Computed values

A neutral As vacancy (next to 6 Hf) in Hf3VC2As2 (P3m1) (32-atom cell, from the pure elements) was studied in DFT-PBEsol, where its defect formation enthalpy ΔH_f equals 2.51 eV.
Within vdW-DF-cx, a Cd-for-In substitution (next to 4 As) in In4AlN2As3 (Cm) (1 in 12) is found to have a N(E) within ~0.4 eV of E_F of 0.146 states/eV per atom.
Within MACE-MPA-0 (machine-learned potential), the neutral Mn vacancy in MnCo4Ga3 (R-3m) (32-atom cell, from the pure elements) is found to have a defect formation enthalpy ΔH_f of 1.99 eV.
Within SCAN+rVV10, Nb9Te16Se2 (Cm) (middle pair) is found to have a N(E) within ~0.4 eV of E_F of 0.436 states/eV per atom.